First-principles data

Q: What does revPBE give for the lead zirconium oxide Pb3Zr2O7 in No. 139 (at a pressure of 12 GPa)?
A: The electron band mass is 0.41 mₑ.

Q: What does MACE-MPA-0 (machine-learned potential) give for Ba3TaSn2O9 in P4/mmm?
A: The Hill shear modulus is 81.23 GPa, the E_VRH is 195.7 GPa, the elastic constant C11 is 228.4 GPa, the elastic constant C12 is 64.20 GPa, the elastic constant C13 is 55.30 GPa and the elastic constant C33 is 191.1 GPa.

Q: What does PET-MAD-S 1.6 (machine-learned potential) give for ordered Cu3Sn0.5Si0.5 in No. 25?
A: The average volume per atom is 13 Å3/atom.

Q: What does PBE give for ordered Mg0.5Zn0.5Pt3O4 in No. 200?
A: The average volume per atom is 12 Å3/atom.

Task: estimate the SevenNet-0 (machine-learned potential) result for the lead tin selenide Pb2SnSe3 in No. 164.
Answer: Hill shear modulus 18.41 GPa, E_VRH 48.23 GPa, elastic constant C11 66.73 GPa, elastic constant C12 25.28 GPa, elastic constant C13 35.69 GPa and elastic constant C33 53.57 GPa

Q: What does LDA give for ordered In0.75Ga0.25Se in No. 121 ((001) in-plane biaxial strain of -0.5%)?
A: The lattice constant a is 7.765 Å, the unit-cell parameter c is 6.459 Å, the density is 6.225 g/cm^3, the average nearest-neighbor distance ⟨d_NN⟩ is 2.646 Å, the smallest first-neighbour distance of indium is 2.588 Å and the distance from In to its farthest first-shell neighbor is 3.356 Å.

Task: estimate the r2SCAN result for Ba2SrHfTi2O9 in No. 65 ((001) in-plane biaxial strain of -2%).
Answer: distance from Sr to its farthest first-shell neighbor 2.826 Å and out-of-plane strain ε_⊥ for the (001) orientation 1.299 %

Task: estimate the PBE+D3(BJ) result for TaSTe in No. 160.
Answer: average volume per atom 22 Å3/atom